DFT results

cubic calcium chloride (Fm-3m) | PBEsol | hole mass (harmonic mean over directions): 0.899 m_e
orthorhombic ZrVP (Pnma), ε_biax = -1% in the (100) plane | r²SCAN | longest distance from V to its first shell of neighbours: 2.597 Å | strain normal to the (100) plane: 0.750 %
tetragonal Sr2TiSnO6 (P4/mbm) | rigid-ion Morse (force field) | volume: 13 Å³ per atom
TeO3 (R-3c) | LDA | computed smallest direct gap: 1.157 eV
rhombohedral Cr2FeCoO6 (R3), (11-20) biaxial strain, ε_∥ = +1%, ε_⊥ = 0 | PBEsol | largest spin moment on one atom: 3.452 μB | energy relative to the unstrained cell: 2.469 meV/atom | mean in-plane stress, positive in tension: 4.220 GPa
hexagonal Sb2GaP3 (P-6m2) | WC | formation energy: 0.2 eV per atom
monoclinic WTi3O8 (C2/m), ε_biax = +2% in the (001) plane | r²SCAN (remark: doubtful: the average over energy may be far from the value at the Fermi level itself, and can even change the other way) | density of states within about 0.4 eV of the Fermi level: 0.368 states/eV per atom | spin polarisation near the Fermi level: 63.63 %
wurtzite AlN (P63mc), -2% biaxial strain in the (0001) plane | PBEsol | energy relative to the unstrained cell: 12.61 meV/atom | mean in-plane stress, positive in tension: -9.841 GPa